| compound | space group | case | functional | remark | result |
|---|---|---|---|---|---|
| β-Ga2O3 | C2/m | Li on Ga's site next to interstitial H, on the Ga site with 4 O neighbours at a mean 1.84 Å, net spin 1 μB at charge 0 and 0 μB at charge -1 | HSE06 + one-dimensional multiphonon theory | the carrier changes its orbital on the way; other routes probably dominate; such values missed their lab check badly, and real capture can be far faster | electron trapping cross-section at room temperature, direct multiphonon mechanism, trap charge 0 before capture 9.9e-23 cm²; electron trapping cross-section at 150 K, direct multiphonon mechanism, trap charge 0 before capture 1.5e-23 cm²; electron trapping cross-section at 450 K, direct multiphonon mechanism, trap charge 0 before capture 5.6e-22 cm²; electron capture coefficient C_n at room temperature by direct multiphonon capture, initial charge state 0 2.2e-15 cm³/s; activation energy of the electron capture cross-section near 300 K, charge state 0 0.10 eV |
| the reaction Ru(CH2CHCHCH2)(PhEt)* → Ru(CH2CHCHCH2)* + PhEt* on Ru(0001) precovered with 5.0 O per nm² | - | 1.59 nm² cell, PhEt: ethylbenzene | optB88-vdW//rev-vdW-DF2 | the same calculation in rev-vdW-DF2 missed its lab check on clean surfaces' barriers; a pose with a barely broken bond is lower; an adsorbed state may be short-lived | E_a from the adsorbed reactant 0.14 eV |
| gaseous IrCp(CO)2 | - | name: dicarbonyl(cyclopentadienyl)iridium | binary-encounter-Bethe (BEB) theory on G0W0 levels//ωB97X-D3(BJ) | not checked against measurements | electron-impact TICS at 50 eV 22.9 Å²; electron-impact TICS at 70 eV 24.4 Å²; electron-impact TICS at 100 eV 24.0 Å²; electron-impact TICS at 200 eV 19.4 Å²; electron-impact TICS at 500 eV 11.6 Å²; electron-impact TICS at 1000 eV 7.09 Å² |
| zinc-blende gallium phosphide | - | interstitial hydrogen atom paired with a vacancy on the phosphorus sublattice, charge state 0 | r2SCAN meta-GGA | such values missed their lab check, which had only other elements; one k-point can split like atoms by about 0.3 eV | initial-state P 2p core-level binding energy shift relative to the pristine crystal for an atom 3.7 Å from the defect center 0.17 eV; initial-state P 2p core-level binding energy shift relative to the pristine crystal for an atom 3.8 Å from the defect center 0.19 eV; Ga 2p core-electron binding energy shift ΔCEBE referenced to defect-free bulk (initial-state model, mean of 2 atoms at a distance of 4.0 Å from the defect centre) -0.04 eV; initial-state P 2p core-level binding energy shift relative to the pristine crystal for an atom 4.3 Å from the defect center -0.13 eV; Ga 2p core-electron binding energy shift ΔCEBE referenced to defect-free bulk (initial-state model, mean of 2 atoms at a distance of 5.2 Å from the defect centre) -0.20 eV |
| T-phase (P4mm) PbZr₀.₅Ti₀.₅O₃ (001) layer between two grounded Pd (001) contacts | - | 17 cation planes thick, ending in (Zr,Ti)O2, ordered alloy, fcc Pd strained to fit the film, abrupt single-domain model, planes counted from the interface that the polarization points away from | r2SCAN+rVV10 | not checked against measurements | average Bader charge of the cations in cation plane 1 2.39 e; average Bader charge of the cations in cation plane 2 1.41 e; average Bader charge of the cations in cation plane 3 2.46 e; average Bader charge of the cations in cation plane 4 1.40 e; average Bader charge of the cations in cation plane 5 2.46 e; average Bader charge of the cations in cation plane 6 1.40 e |
| interstitial hydrogen in amorphous indium tin zinc oxide (In:Sn:Zn = 4:1:1) | - | defect charge -1, H bridging two In at 1.75 and 1.91 Å, H to nearest O 2.59 Å | r2SCAN meta-GGA | a learned potential made the glass; this method's wavenumbers just missed their lab check | highest harmonic wavenumber of H 1806 cm-1; QTAIM charge of H -0.38 e |
| InGaZnO₄ (IGZO) | #10 | vacancy on the gallium sublattice paired with a tungsten substitutional on indium, ordered cation arrangement, at the In site with 6 O nearest neighbours, mean distance 2.19 Å, net magnetization 2 μB in charge state +2 and 1 μB in charge state +1 | HSE06 hybrid DFT | such barriers missed their lab check, and real ones can be far lower | Marcus electron-capture barrier, q = +2 0.45 eV; hole capture barrier E_b (classical, CCD, initial charge state q = +1) 0.01 eV; Marcus barrier for valence-band hole capture by the +1 charge state 0.02 eV |
| amorphous indium-zinc oxide (5:1 In:Zn) | - | Zn atom (neighbours O at 1.96, 2.03, 2.12 and 2.34 Å; H at 1.72 Å; nearest metal Zn at 2.85 Å; 1.72 Å from the defect) at an O vacancy holding two H (charge 0; as two H on metals; the missing O was bonded to 2 In and 1 Zn; nearest metals Zn at 1.9 Å, In at 2.2 Å, In at 2.4 Å, Zn at 3.2 Å and In at 3.4 Å) | LAK on r2SCAN geometries | such values missed their lab check; a learned potential made the glass; the structure isn't a minimum in HSE06 | nuclear quadrupole coupling constant C_Q of ⁶⁷Zn -13.3 MHz; EFG tensor asymmetry 0.86 |
| wurtzite zinc oxide | - | interstitial nitrogen atom, charge state +1, 2 unpaired electrons, free-carrier scattering neglected, defect concentration 1 × 10²⁰ cm⁻³ | r2SCAN + T-matrix and Boltzmann transport | this method missed its lab check on dopants that give free carriers; the defect's scattering is probably a little low; leaves out scattering by the defect's spin or reorientation; rough, as an atom is too loosely held to be harmonic | avg. phonon-defect scattering rate (ΔIFC only, f = 1.5 THz) 1.6 ns⁻¹; avg. phonon-defect scattering rate (ΔIFC only, f = 2 THz) 8.6 ns⁻¹; avg. phonon-defect scattering rate (ΔIFC only, f = 3 THz) 53 ns⁻¹; avg. phonon-defect scattering rate (ΔIFC only, f = 4 THz) 51 ns⁻¹ |
| rearranged form of bare monoclinic ZrO2(001), after replacing 8.4 O per nm² by S | - | 1.07 nm^2 surface supercell | rev-vdW-DF2//r2SCAN+rVV10 | a rebuilt layer, which a real surface needn't reach | E_vac(modified) − E_vac(unmodified), each relative to the potential deep in the slab 0.81 eV |
| bare RuAl(110) surface | - | Ru atom (bonded to 7 C, and to 2 Al and Ru of the surface) of intact adsorbed (2,4-dimethylpentadienyl)(ethylcyclopentadienyl)ruthenium, surface coverage 1.00 nm⁻² | PBEsol ΔSCF on r2SCAN+rVV10 geometries | not checked against measurements; partly dissociated, with a bond stretched by over 18%; less sure for a transition metal in a compound | core-level Ru 3d5/2 binding-energy shift (relative to Ru bonded to 10 C in gaseous Ru(EtCp)(dmpd), after adding the adsorbate-free surface's work function) -0.92 eV |
| ZrSSe(Se-Zr-S)/SnS₂ in AbC CbA stacking, ZrSSe on top and its atoms listed from the bottom | - | atomic planes listed from the bottom, A/B/C for anions, layers strained to share one in-plane unit cell | HSE06-D3(BJ) on r2SCAN+rVV10 geometries | not checked against measurements | electrostatic potential offset between vacuum plateaus (top minus bottom) -34.3 mV |
| gaseous RuBr(CO)2 | - | name: bromodicarbonylruthenium | G0W0@ωB97X-D3(BJ)//ωB97X-D3(BJ) | not checked against measurements | binding energy of occupied level 7 counted down from the HOMO, degenerate levels counted once 10.8 eV; binding energy of occupied level 8 counted down from the HOMO, degenerate levels counted once 11.0 eV; binding energy of occupied level 9 counted down from the HOMO, degenerate levels counted once 11.3 eV; binding energy of occupied level 10 counted down from the HOMO, degenerate levels counted once 11.7 eV; binding energy of occupied level 11 counted down from the HOMO, degenerate levels counted once 11.9 eV; binding energy of occupied level 12 counted down from the HOMO, degenerate levels counted once 16.2 eV |
| α-quartz SiO2(10-10) with 7.6 vicinal silanols per nm² | - | etch step (*O)3SiF + Cl2(g) → (*O)2SiClF + *OCl (Cl2 breaking the Si-O back bond), 1.31 nm² cell | r2SCAN+rVV10 | the reference surface relaxed to a lower form; charges from the smooth valence density | transition-state Bader charge summed over all atoms of the incoming gas -0.42 e; overall Bader (AIM) charge on the atoms of gas-phase origin with the products adsorbed on the surface -0.51 e |
| zinc-blende ZnS(110), with one H2S for each top Zn, a third of them split into SH and H | - | Si atom (in SiH3; bonded to 3 H, and to S of the surface) of the adsorbed product of the step S-H* + SiH3(NiPr2) → S-SiH3* + HNiPr2, coverage 0.82 per nm² | HSE06 ΔSCF on r2SCAN+rVV10 geometries | its lab check passed, but had no case like this; the surface is metastable, as it has a lower form; the product may have lower forms | Si 2p3/2 core ionization energy (relative to the vacuum level of the surface with no adsorbate, calibrated using one experimental peak) 105.49 eV |
| reaction Ni(CH2CHCH2)(Cp)* → Ni(Cp)* + CH2CHCH2* on Ni/Si-terminated NiSi(111) precovered with 2.6 H per nm² | - | cell cross-section 1.16 nm^2 | harmonic transition-state theory on optB88-vdW//rev-vdW-DF2 | the same calculation in rev-vdW-DF2 missed its lab check on clean surfaces' barriers; the barrier may be too high, as the path starts above the reactants' lowest state; the layer rearranges into a higher form than its reference, and a lower one may exist; may be too fast, as any rise to the separated fragments isn't counted | log10(reaction probability per collision from the gas) at 300 °C, site blocking by the layer ignored -1.5 |